DFT results

| crystal | symmetry | functional | formation energy [eV/atom] |
|---|---|---|---|
| BaCa₂O₃ | No. 164 | DFT (r2SCAN) | -2.98 |
| BaAg₂GeS₄ | No. 152 | r2SCAN+rVV10 | -0.92 |
| Zr₂N₂Se | No. 164 | hybrid DFT (HSE06) | -1.79 |
| Cu₂Ti₄O₉ | No. 12 | DFT (r2SCAN) | -2.70 |
| W₂Tc₂O₁₃ | No. 5 | r2SCAN+U+rVV10 | -1.75 |
| Li₃Ag₂AuGa₆O₁₂ | No. 162 | DFT (r2SCAN) | -1.79 |
| Li₂Rh₃Sn | No. 164 | r2SCAN+rVV10 | -0.32 |
| Ba₃Te₂O₉ | No. 194 | DFT (r2SCAN) | -2.10 |
| Mn3FeAl2Ta2N8 | Pc | DFT (r2SCAN) | -0.97 |
| Cs₂MgTe₂ | No. 115 | r2SCAN+rVV10 | -1.15 |
| GdPSe | Pnma | DFT (r2SCAN) | -1.60 |
| Sr₂Si₅N₈ | No. 9 | r2SCAN+rVV10 | -1.44 |
| Zr₄Ni₄Sn₃Sb | No. 215 | r2SCAN+rVV10 | -0.77 |
| K₂MgTiS₄ | No. 70 | r2SCAN+rVV10 | -1.55 |
| CrTa₂Re₂O₁₅ | No. 5 | r2SCAN+rVV10 | -2.14 |
| NaAlTe2 | R3 | r2SCAN+rVV10 | -0.72 |
| Co₂AsP₃ | No. 4 | DFT (r2SCAN) | -0.45 |
| LaPd₂Ge | No. 62 | DFT (r2SCAN) | -0.91 |
| BiRh₃O₆ | No. 12 | DFT (r2SCAN) | -0.91 |
| Ag₃Pb₂Ge₃P₆ | No. 217 | DFT (r2SCAN) | -0.05 |
| Si12AsN15 | P3 | hybrid DFT (HSE06) | -1.02 |
| BaSr₂Nb₆F₂₀ | No. 15 | DFT-PBEsol | -3.08 |
| HfPt₃Ag₂ | No. 99 | DFT (r2SCAN) | -0.66 |
| Pm₃₂PN₃₁ | No. 8 | DFT (r2SCAN) | -1.67 |